Computed values

Mo1 Ta1 (I4/mmm), Zr substitutional on Ta (8-fold site), substituted fraction x = 1/16 by HSE12s => density of states within about 0.4 eV of the Fermi level 0.585 states/eV per atom
Ca1 P4(010) slab (P2_1/c), 7.7 Å thick layer by HSE => ionization energy 4.7 eV
Ca2 Sn1 Te3(11-20) slab (P-3m1), 11.1 Å thick layer by PET-OMAD-S (machine-learned potential) => surface energy 0.5 J/m²
As1 Ba4 P1 (P4/mmm) by MS-PBEl => density of states within about 0.2 eV of the Fermi level 0.590 states/eV per atom
Ge1 Rh2(100) slab (Pnma), 10.8 Å thick layer by r²SCAN => mean distance to the nearest neighbour 2.477 Å, distance between the film's outermost nuclei 10.23 Å, shortest distance between two atoms 2.422 Å
beta-trigermanium tetranitride (P6_3/m), Au substitutional on Ge, substituted fraction x = 1/18 by MS0 (remark: doubtful: it includes the strain energy of another functional's geometry) => substitution energy 7.0 eV
Cr1 Se6 Zr3 (R-3), Hf substitutional on Zr (site 2 of 2), substituted fraction x = 1/9 by GGA-PBEsol => density of states within about 0.4 eV of the Fermi level 0.443 states/eV per atom, spin polarisation near the Fermi level 5.65 %, net spin moment of the cell 8.405 μB, largest spin moment on one atom 2.644 μB
TaP (I41md), B substituting for P, 1 in 18 by r²SCAN => calculated gap between filled and empty levels 0.000 eV
Hf3 Mn1 N1(110) slab (Cmcm), 9.3 Å thick layer by HISS => magnetic moment 0.6 μB per atom
Al2 Hf1 Ti2, slab cut parallel to the (100) plane, thickness ≈ 7 Å, indices referred to the ordered cell, In substituted for the outermost Al by HSE12s => work function 4.0 eV
C4 Hf2 Si1 Ti1(11-20) slab (P3m1), 5.1 Å thick layer by r²SCAN => electron affinity 2.6 eV
Cr2NiB2 (P4/mbm), N substituting for B, 1 in 16 by r²SCAN (remark: doubtful) => substitution energy 2.1 eV
Lu2 O1 Y6 (Fm-3m) by r²SCAN => density 5.895 g/cm³, mean distance to the nearest neighbour 2.663 Å, lattice constant a 10.04 Å, mean distance from Lu to its 12 nearest neighbours 3.553 Å
Sb3 Sc2 Y3 (P6_3/mcm), Lu substitutional on Y, substituted fraction x = 1/12 by HSE => density of states within about 0.4 eV of the Fermi level 0.604 states/eV per atom
Ba1 I1 Te1 (C2/m) by r²SCAN => lattice constant a 8.320 Å, lattice constant b 16.31 Å, lattice constant c 4.911 Å
As2 Ca1 Cu2 Sr1(11-20) slab (P-3m1), 8.3 Å thick layer by AM05 (remark: doubtful: it includes the strain energy of another functional's geometry) => surface energy 1.1 J/m²
Bi1 Ru2 Sc1, slab cut parallel to the (110) plane, roughly 9 Å in thickness, outermost Ru sites occupied by Os by WC => density of states within about 0.2 eV of the Fermi level 0.823 states/eV per atom
Ag1 Au1 Pd6 (P4/mmm), Ni substitutional on Pd (next to 4 Ag and 8 Pd), substituted fraction x = 1/24 by r²SCAN => lattice constant a 3.943 Å, lattice constant c 7.919 Å, mean distance from the doped site to its 12 nearest neighbours 2.754 Å, change in volume per atom -0.624 %
Ag3GeS4 (Pmn21), (110) surface, 10.2 Å film by vdW-DF-cx (remark: doubtful: it includes the strain energy of another functional's geometry) => surface energy 0.3 J/m²
Ni2 Pd13 (P-1), neutral Pd vacancy defect (site 4 of 7), 30-atom supercell by r²SCAN => mean outward shift of the defect site's first shell of neighbours -0.043 Å, largest shift of a host atom 0.095 Å
PbHfO3 (R-3), (10-11) surface, 13.9 Å film by r²SCAN => electron affinity 2.5 eV
Zr3TaSe7Te (Cm) by MACE-MPA-0 (machine-learned potential) (remark: doubtful: it includes the strain energy of another functional's geometry) => formation energy -1.1 eV per atom
LaCu2GeSi (I4mm), Al substituting for Si, 1 in 5 by optPBE-vdW => density of states within about 0.4 eV of the Fermi level 0.323 states/eV per atom
Ba3NiN2O (P4/mmm), Cl substituting for O, 1 in 4 by PBEsol+DMFT => largest lasting moment of a d shell in the paramagnet 0.580 μB, largest instantaneous moment of a d shell 1.106 μB